1. Ge5SiN8 (F-43m), +1.5% uniaxial strain along [001]: PBE (remark: doubtful) hole effective mass (harmonic mean over directions) 0.710 m_0
2. K₂InBO₄ (No. 216): MS2 (remark: doubtful) hole effective mass (harmonic mean over directions) 3.581 m_0
3. SnGeSeTe (R3m), +1.12% shear strain between [0001] and [1-100]: PBEsol (remark: doubtful) hole effective mass (harmonic mean over directions) 0.158 m_0
4. InVO₄ (No. 88), +0.75% uniaxial strain along [110]: PBEsol (remark: doubtful) hole effective mass (harmonic mean over directions) 1.896 m_0
5. PtP₂SnSe₆ (No. 5): rev-vdW-DF2 hole effective mass (harmonic mean over directions) 1.970 m_0
6. YScGaN₃ (No. 44): r2SCAN hole effective mass (harmonic mean over directions) 0.497 m_0
7. rhombohedral BiFeO₃ (No. 161), at 5 GPa: LDA+U (remark: doubtful) hole effective mass (harmonic mean over directions) 1.750 m_0
8. CdSnSi₂O₇ (No. 5), +0.75% biaxial strain in the (001) plane: PBEsol hole effective mass (harmonic mean over directions) 2.027 m_0
9. ordered Ge₀.₅Si₀.₅O₂ (No. 4), at 2 GPa: GLLB-SC (remark: doubtful) hole effective mass (harmonic mean over directions) 3.311 m_0
10. MgZn₅O₆ (No. 156), +1.6% biaxial strain in the (10-10) plane: vdW-DF (remark: doubtful: the differences between the cells may be largely numerical noise or rounding) hole effective mass (harmonic mean over directions) 0.726 m_0
11. Sb4S3Se3 (Pmc21): PBE+D3(BJ) hole effective mass (harmonic mean over directions) 0.606 m_0
12. YAlGa₂N₄ (No. 82), -1.6% uniaxial strain along [001]: mBJ hole effective mass (harmonic mean over directions) 1.905 m_0
13. MgTiO3 (R-3), on the lattice of MnTiO3: RPBE (remark: doubtful) hole effective mass (harmonic mean over directions) 2.479 m_0
14. ordered CoCl₁.₅I₁.₅ (No. 38): PBE hole effective mass (harmonic mean over directions) 2.124 m_0
15. CaCN₂ (No. 166), -0.5% biaxial strain in the (0001) plane: r2SCAN hole effective mass (harmonic mean over directions) 0.863 m_0, strain energy per atom 0.247 meV per atom, direction-averaged in-plane stress σip (positive for tension) -0.572 GPa
16. perovskite KZnF3 (Pm-3m), -2.25% uniaxial strain along [001]: PBEsol (remark: doubtful) hole effective mass (harmonic mean over directions) 1.080 m_0, axial stress under uniaxial loading (tensile positive) -2.850 GPa
17. Pb₂HfSnO₆ (No. 38): LAK hole effective mass (harmonic mean over directions) 0.690 m_0
18. Cd7S6Se (R3m), -0.5% biaxial strain in the (0001) plane: PBE hole effective mass (harmonic mean over directions) 0.367 m_0, strain energy per atom 0.539 meV per atom, direction-averaged in-plane stress σip (positive for tension) -0.461 GPa
19. TiSi₂O₆ (No. 5): mBJ hole effective mass (harmonic mean over directions) 3.572 m_0
20. CuGaW2O8 (P2), -3% uniaxial strain along [100], other dimensions held: PBE (remark: doubtful) hole effective mass (harmonic mean over directions) 2.850 m_0
21. alpha-NaFeO2-type LiInSe₂, on the lattice of LiGdSe2: PBEsol hole effective mass (harmonic mean over directions) 0.612 m_0
22. Na₃SbSeS₃ (No. 160), -2.25% biaxial strain in the (0001) plane: mBJ hole effective mass (harmonic mean over directions) 1.145 m_0
23. SrMgF4 (P4/mmm): PBE hole effective mass (harmonic mean over directions) 2.156 m_0
24. Ge₆SeTe₅ (No. 8), -1% biaxial strain in the (001) plane: PBEsol (remark: doubtful) hole effective mass (harmonic mean over directions) 0.065 m_0